First-principles data

With WC, we obtain for SrP [#225] a DOS near E$_F$ (about ±0.2 eV) of 1.423 states/eV per atom, a mean carrier speed at the Fermi energy of 3.508 10⁵ m/s and a relative energy E$_{rel}$ (reference: C2/m structure) of 198.7 meV atom⁻¹.

Calculations on LaAu$_4$In$_2$ [#139] with DFT-r2SCAN yield a DOS near E$_F$ (about ±0.2 eV) of 0.303 states/eV per atom.

With DFT-PBEsol, we obtain for CaPdSn$_2$ [#63] (at 4 GPa) a DOS near E$_F$ (about ±0.2 eV) of 0.328 states/eV per atom.

Calculations on Ba$_2$CuP$_2$ [#36] (+1.5% shear strain between [100] and [001]) with DFT-HSE06 (remark: doubtful: the run may have ended in a false, metastable or unconverged electronic or spin state) yield a DOS near E$_F$ (about ±0.2 eV) of 0.407 states/eV per atom.